DFT results

Q: What does MACE-MPA-0 (machine-learned potential) give for Sr2ScAlO6 (Fm-3m)?
A: The formation energy is -2.88 eV per atom.

Task: estimate the r²SCAN+SOC result for Ge5SSe3Te (R3m) (remark: doubtful: it includes the strain energy of another functional's geometry).
Answer: formation energy -0.13 eV per atom

Task: estimate the DFT-PBEsol result for BaSrScNbO6 (Cm) (+0.5% biaxial strain in the (001) plane).
Answer: volume 13.4 Å³ per atom

Task: estimate the DFT-r2SCAN result for Ti2Si3 (P63/mmc).
Answer: resistivity from phonons at 300 K (in the basal plane) 71.19 μΩ cm, resistivity from phonons at 300 K (along c) 43.27 μΩ cm, electron-phonon coupling constant λ 0.397 and electrons' mean free path at 300 K 7.156 nm